Calculated properties

1. neutral H atom interacting with a neutral Ta atom in vacuum, lowest state found, E(AB) − E(A) − E(B): scalar-relativistic CCSD(T) (remark: not checked against measurements) two-body interaction energy at 0.3 Å separation 491.1 eV, two-body interaction energy at 0.35 Å separation 336.1 eV, two-body interaction energy at 0.4 Å separation 238.4 eV
2. neutral Na atom interacting with a neutral Xe atom in vacuum, lowest state found, E(AB) − E(A) − E(B): scalar-relativistic Hartree-Fock (remark: not checked against measurements) two-body interaction energy at 2 Å separation 4.616 eV, two-body interaction energy at 2.2 Å separation 2.518 eV, two-body interaction energy at 2.4 Å separation 1.416 eV, two-body interaction energy at 2.6 Å separation 0.839 eV, two-body interaction energy at 2.8 Å separation 0.531 eV, two-body interaction energy at 3 Å separation 0.360 eV
3. an isolated pair of neutral Y and Te atoms, lowest electronic state found, relative to the separate atoms: scalar-relativistic PBE0 (remark: not checked against measurements) two-body interaction energy at 1.4 Å separation 54.96 eV, two-body interaction energy at 1.5 Å separation 38.10 eV, two-body interaction energy at 1.6 Å separation 25.97 eV, two-body interaction energy at 1.8 Å separation 10.33 eV, two-body interaction energy at 2 Å separation 2.104 eV, two-body interaction energy at 2.2 Å separation -1.922 eV
4. an isolated pair of neutral Ge and Cs atoms, lowest electronic state found, relative to the separate atoms: scalar-relativistic Hartree-Fock (remark: not checked against measurements) two-body interaction energy at 0.7 Å separation 853.9 eV, two-body interaction energy at 0.8 Å separation 521.5 eV, two-body interaction energy at 0.9 Å separation 324.0 eV, two-body interaction energy at 1 Å separation 209.4 eV, two-body interaction energy at 1.1 Å separation 140.7 eV, two-body interaction energy at 1.2 Å separation 97.16 eV
5. neutral F atom interacting with a neutral Cr atom in vacuum, lowest state found, E(AB) − E(A) − E(B): scalar-relativistic PBE0 (remark: not checked against measurements) two-body interaction energy at 0.125 Å separation 10605.9 eV, two-body interaction energy at 0.15 Å separation 7708.6 eV, two-body interaction energy at 0.2 Å separation 4406.0 eV, two-body interaction energy at 0.25 Å separation 2731.4 eV, two-body interaction energy at 0.3 Å separation 1815.9 eV, two-body interaction energy at 0.35 Å separation 1274.3 eV
6. neutral Kr atom interacting with a neutral Ag atom in vacuum, lowest state found, E(AB) − E(A) − E(B): scalar-relativistic r²SCAN (remark: not checked against measurements) two-body interaction energy at 0.7 Å separation 837.5 eV, two-body interaction energy at 0.8 Å separation 515.6 eV, two-body interaction energy at 0.9 Å separation 315.6 eV, two-body interaction energy at 1 Å separation 195.1 eV, two-body interaction energy at 1.1 Å separation 123.3 eV, two-body interaction energy at 1.2 Å separation 79.74 eV
7. neutral Cr atom interacting with a neutral Cu atom in vacuum, lowest state found, E(AB) − E(A) − E(B): scalar-relativistic ωB97M-V (remark: not checked against measurements) two-body interaction energy at 2 Å separation -0.715 eV, two-body interaction energy at 2.2 Å separation -1.356 eV
8. neutral K atom interacting with a neutral Lu atom in vacuum, lowest state found, E(AB) − E(A) − E(B): scalar-relativistic MP2 (remark: not checked against measurements) two-body interaction energy at 0.45 Å separation 2508.7 eV, two-body interaction energy at 0.5 Å separation 1786.1 eV, two-body interaction energy at 0.6 Å separation 971.8 eV, two-body interaction energy at 0.7 Å separation 571.3 eV, two-body interaction energy at 0.8 Å separation 346.9 eV, two-body interaction energy at 0.9 Å separation 214.6 eV